## CuNi2GeO6 (R3), neutral Ni vacancy (site 1 of 2), 40-atom cell
HSE results
electronic density of states near the Fermi level (within about 0.4 eV): 0.045 states/eV per atom
highest spin moment of any atom: 1.653 μB

## CdCl2-type cobaltous chloride, two-dimensional (2D) nanosheet, N = 2 layers
HSE results
highest spin moment of any atom: 2.677 μB

## hexagonal ordered Nb2BSn0.5Ge0.5 (P-6m2), (11-20) slab, 4.9 Å thick
GGA-PBEsol results
work function Φ: 3.95 eV

## triclinic Pb3Cd3S5Se (P1), neutral Pb-on-S antisite defect (PbS) (site 3 of 5), calculated in a cell of 24 atoms
r²SCAN results
average outward displacement of the defect's nearest neighbors: 0.116 angstrom
largest displacement of a host atom: 0.271 angstrom

## monoclinic Ca2GaAl2 (C2/m)
DFT-LDA results
electronic density of states near the Fermi level (within about 0.2 eV): 0.476 states/eV per atom

## TiCu2Ge (P4/mmm)
GGA-PBEsol results
bulk modulus B0: 148 GPa

## orthorhombic CuGeO3 (Pmma)
rev-vdW-DF2 results
electronic density of states near the Fermi level (within about 0.4 eV): 0.216 states/eV per atom
spin polarisation of the electronic states near the Fermi level: -39.27 %
highest spin moment of any atom: 0.584 μB

## tetragonal VPdAu (I4mm)
DFT-LDA results
remark: doubtful: it includes the strain energy of another functional's geometry
formation energy per atom: -0.16 eV/atom

## hexagonal Ru3Ir (P63/mmc), Ni atom occupying a Ru lattice site (NiRu), 1 of 18 replaced
r²SCAN results
lattice constant a: 5.409 angstrom
cell parameter along the c axis: 4.280 angstrom
mean distance between the dopant and its 12 nearest neighbours: 2.669 angstrom
change in average atomic volume: -0.713 %

## tetragonal TaVPd6 (P4/mmm), Hf atom occupying a Ta lattice site (Hf_Ta), 1 of 4 replaced
GGA-PBEsol results
remark: doubtful: the average over energy may be far from the value at the Fermi level itself, and can even change the other way
spin polarisation of the electronic states near the Fermi level: 82.84 %

## tetragonal K5PtAuO2 (P4/mmm)
HSE results
calculated largest Eg near the Fermi energy: 0.748 eV
calculated HOMO-LUMO energy gap ΔEHL: 0.748 eV

## cubic Ni3AuO (Pm-3m)
HSE results
electronic density of states near the Fermi level (within about 0.4 eV): 0.390 states/eV per atom

## orthorhombic InTiF5 (Imm2)
GGA-PBEsol results
lattice constant a: 7.573 angstrom
unit-cell parameter b: 8.899 angstrom
cell parameter along the c axis: 3.907 angstrom
mass density: 3.250 g cm⁻³
mean nearest-neighbor separation: 1.969 angstrom
average distance between Ti and its 6 nearest neighbours: 1.883 angstrom

## orthorhombic lithium metatantalate (Cmcm), Mo atom occupying a Ta lattice site (MoTa), 1 of 6 replaced
r2SCAN+rVV10 results
remark: doubtful: it includes the strain energy of another functional's geometry
substitution energy E_sub: 3.29 eV

## rhombohedral Mn2Pd4SnSb (R-3m), Co atom occupying a Mn lattice site (CoMn), 1 of 8 replaced
GGA-PBEsol results
electronic density of states near the Fermi level (within about 0.4 eV): 0.557 states/eV per atom
spin polarisation of the electronic states near the Fermi level: -25.29 %
total magnetic moment per cell: 30.73 μB
highest spin moment of any atom: 3.950 μB

## Ti6Bi2N (P-3m1), (0001) surface, 9.6 Å film
HISS results
calculated E_gap: 0.00 eV

## rhombohedral indium gallium zinc oxide (R3m), Na atom occupying an In lattice site (NaIn), 1 of 7 replaced
r²SCAN results
calculated largest Eg near the Fermi energy: 2.000 eV
calculated HOMO-LUMO energy gap ΔEHL: 0.000 eV
experiment: undoped InGaZnO4 (R-3m): band gap 3.5 eV (single crystal)

## orthorhombic ZrI2Cl (Amm2), neutral I-on-Cl antisite defect (ICl), 32-site supercell, all Δμ = 0 relative to the elemental phases
rVV10 results
energy of formation: 0.80 eV

## Ag2SiAs2 (I-42d)
GGA-PBEsol results
frequency of the lowest Γ-point optical mode (negative values denote imaginary frequencies): -49.78 1/cm

## orthorhombic CdHg2SeTe2 (Cmc21), (010) slab, 7.8 Å thick
PET-MAD-S 1.6 (machine-learned potential) results
surface energy: 0.20 J/m²

## hexagonal BaAu4In6 (P-6m2), Pb atom occupying an In lattice site (PbIn) (11-fold site), 1 of 18 replaced
GGA-PBEsol results
substitution energy E_sub: 0.50 eV

## orthorhombic TaIrSi (Pnma), (110) slab, 4.9 Å thick
GGA-PBEsol results
surface energy: 2.60 J/m²

## trigonal Zr3SSe5 (P31m)
HSEsol results
calculated E_gap: 1.07 eV

## triclinic BaAg2SiSTe3 (P1), Bi atom occupying a Te lattice site (BiTe) (site 3 of 3), dopant: Bi, 16.7%
GGA-PBEsol results
calculated HOMO-LUMO energy gap ΔEHL: 0.000 eV

## Zr3Ag5, (110) slab, t ≈ 7 Å, outermost Ag atoms replaced with Au
HSE results
calculated E_gap: 0.00 eV

## tetragonal Fe2Ge3 (P-4c2), Si atom occupying a Ge lattice site (SiGe) (5-fold site), 1 of 24 replaced
r²SCAN results
substitution energy E_sub: -0.45 eV

## orthorhombic Sc3Rh (Pnma), (110) slab, 7.8 Å thick
HSE results
electronic density of states near the Fermi level (within about 0.2 eV): 0.837 states/eV per atom

## tetragonal ordered In0.6Al0.4As0.2Sb0.8 (I-4m2), (100) slab, 6.7 Å thick
r²SCAN results
conduction band minimum below the vacuum level: 4.61 eV

## orthorhombic In2GaP2Sb (Imm2), (010) slab, 12.5 Å thick
GGA-PBEsol results
ionisation energy: 4.62 eV

## CsLiHgSe2 (I-4m2)
HSE results
calculated largest Eg near the Fermi energy: 1.764 eV
calculated HOMO-LUMO energy gap ΔEHL: 1.764 eV

## rhombohedral Y4SeS2 (R-3m), (10-11) slab, 13.3 Å thick
BEEF-vdW results
calculated E_gap: 0.00 eV

## orthorhombic Ba3SiO (Imma), neutral O vacancy (VO), 30-site supercell, all Δμ = 0 relative to the elemental phases
r2SCAN+rVV10 results
energy of formation: 6.72 eV